Calculated properties

Sc₂Ni₂Pb [Cmmm], compare: mixture
functional: LDA
V_LDA: 16.89 Å^3/atom
LDA formation energy: -0.547 eV/atom

RbGe₃As₃ [Pnma]
functional: AMSET (on r2SCAN's bands)
electron mobility in the cell: 75.1 cm²/(V s)
hole mobility in the cell: 10.0 cm²/(V s)